First-principles data

We ran r2SCAN meta-GGA on Br migration by the interstitial mechanism in VSi2 (P6222) (at rest Br takes a site of Si and pushes that atom out, at the highest saddle for diffusion within the (001) plane, Br next to 3 V and 2 Si, host Si displaced off the lattice sites) and found that its minimum Br-V distance is 2.16 Å, its minimum Br-Si distance is 2.24 Å, its off-center displacement of Br from the vacancy at the nearest ideal Si site is 1.41 Å and its site-to-site distance d for the Br jump is 2.12 Å.